dried a-SiO2 slab with a free OH coverage of 1.4 nm⁻² and strained Si exposed at the surface, Zr atom (bonded to 4 N, and to O of the surface) of intact adsorbed Zr(NEtMe)4, at a coverage of 0.69/nm² by PBEsol ΔSCF on r²SCAN+rVV10 geometries (remark: not checked against measurements; one small patch, and a learned potential made the glass; the surface is metastable, as it has a lower form; at best metastable, as a reacted form is lower; less sure for a transition metal in a compound) => core-level Zr 3d5/2 binding-energy shift (relative to Zr bonded to 4 N in gaseous Zr(NEtMe)4) 0.97 eV